Simulation summary

Co2NiCdN in P4/mmm
functional: r²SCAN
net magnetic moment: 0.63 μB per atom

tetragonal MnNi in P4/mmm, in the unit cell of MnCu
functional: PBEsol
net magnetic moment: 0.00 μB per atom

orthorhombic Ti4Co3Cu in Pmmm, [100]–[010] shear strain: +4.5%
functional: PBEsol
net magnetic moment: 0.09 μB per atom

FePb3SeTe3 in R3m
functional: AM05
remark: not the ground state
net magnetic moment: 0.50 μB per atom

PrCoSi in P4/nmm
functional: PBEsol
net magnetic moment: 0.61 μB per atom

trigonal Mn2AlSi2 in P-3m1
functional: r²SCAN+rVV10
remark: not the ground state
net magnetic moment: 0.92 μB per atom

rhombohedral AlVCl6 in R-3
functional: AM05
net magnetic moment: 0.25 μB per atom

1T-VSe2
functional: HSE06+D3(BJ)
net magnetic moment: 0.34 μB per atom

cubic VRuAgZn in F-43m
functional: r²SCAN
net magnetic moment: 0.43 μB per atom

tetragonal MgMnCo2 in P4/mmm
functional: TM
net magnetic moment: 0.87 μB per atom

LaMn2AlGaC in P4mm
functional: PBEsol+SOC
net magnetic moment: 0.31 μB per atom

cubic MnFeGa2 in Fm-3m, in the unit cell of MnFeAl2
functional: r²SCAN
net magnetic moment: 1.34 μB per atom